First-principles data

DFT-PBEsol gives Ba2InTaO6 (space group #123) ((110)-plane biaxial strain: -0.5%) an energy relative to the unstrained structure of 0.581 meV/atom and a direction-averaged in-plane stress σ_ip (positive for tension) of -1.426 GPa.
PET-OMAD-S (machine-learned potential) gives CdZnSeTe (space group P3m1) (+2.25% biaxial strain in the (11-20) plane, other dimensions held) an energy relative to the unstrained structure of 9.678 meV/atom and a direction-averaged in-plane stress σ_ip (positive for tension) of 2.334 GPa.
PBEsol+D3(BJ) predicts that α-quartz SiO2 (space group #154) (biaxially strained by -4.5% in the (0001) plane, cell otherwise fixed) has an energy relative to the unstrained structure of 17.04 meV/atom and a direction-averaged in-plane stress σ_ip (positive for tension) of -5.101 GPa.
EAM (force field) predicts that Fe3CoPdNi7 (space group #25) (biaxially strained by +1.5% in the (001) plane, cell otherwise fixed) has an energy relative to the unstrained structure of 5.096 meV/atom and a direction-averaged in-plane stress σ_ip (positive for tension) of 4.514 GPa.
PBEsol+D3(BJ) gives ordered GaP0.5As0.25Sb0.25 (space group #8) (+0.75% shear, axes [100] and [010]) an energy relative to the unstrained structure of 0.135 meV/atom and a shear component of the stress tensor of 0.255 GPa.
PET-OMat-S+D3(BJ) (machine-learned potential) predicts that a two-dimensional structure of ordered W0.5Mo0.5S2 (uniaxial Δa/a_0 = +3.2%, with a the shortest lattice vector) has an energy relative to the unstrained structure of 10.56 meV/atom and a uniaxial membrane stress (negative in compression) of 3.538 N/m.
r²SCAN+D3(BJ)-ATM gives WSiGe (space group P3212) (+1.5% uniaxial strain along [0001], other dimensions held) an energy relative to the unstrained structure of 3.903 meV/atom and a uniaxial tensile stress (negative in compression) of 5.800 GPa.
SevenNet-0 (machine-learned potential) gives AuAg7InSn (space group Pm) (+0.8% uniaxial strain along [001]) an energy relative to the unstrained structure of 0.190 meV/atom and a uniaxial tensile stress (negative in compression) of 0.381 GPa.
SevenNet-l3i5 (machine-learned potential) predicts that MoV3O8 (space group #12) ((001)-plane biaxial strain: -0.75%) has an energy relative to the unstrained structure of 0.774 meV/atom and a direction-averaged in-plane stress σ_ip (positive for tension) of -1.519 GPa.
MACE-MPA-0 (machine-learned potential) gives K2W3O9 (space group #164) (-0.5% [11-20] uniaxial strain) an energy relative to the unstrained structure of 0.202 meV/atom and a uniaxial tensile stress (negative in compression) of -0.963 GPa.
DFT-PBEsol predicts that SrHfO3 (space group Imma) (-0.5% uniaxial strain along [100]) has an energy relative to the unstrained structure of 0.300 meV/atom and a uniaxial tensile stress (negative in compression) of -1.234 GPa.
GFN1-xTB (tight binding) predicts that Ru ((0001)-plane biaxial strain: +2%) has an energy relative to the unstrained structure of 15.86 meV/atom and a direction-averaged in-plane stress σ_ip (positive for tension) of 8.232 GPa.
PBE+D3(BJ) gives WMo2S6 (space group #8) (+1.5% [010] uniaxial strain) an energy relative to the unstrained structure of 2.482 meV/atom and a uniaxial tensile stress (negative in compression) of 3.149 GPa.
DFT-r2SCAN predicts that Pb3HfNb2O9 (space group #65) ((001)-plane biaxial strain: +1.2%) (remark: doubtful) has an energy relative to the unstrained structure of 4.348 meV/atom.
SevenNet-0 (machine-learned potential) gives HfSn3O8 (space group #65) ((001)-plane biaxial strain: -0.5%) an energy relative to the unstrained structure of 0.532 meV/atom and a direction-averaged in-plane stress σ_ip (positive for tension) of -1.361 GPa.
PET-OMat-S (machine-learned potential) gives 27R-SiC ((0001)-plane biaxial strain: -0.5%) an energy relative to the unstrained structure of 0.952 meV/atom and a direction-averaged in-plane stress σ_ip (positive for tension) of -2.953 GPa.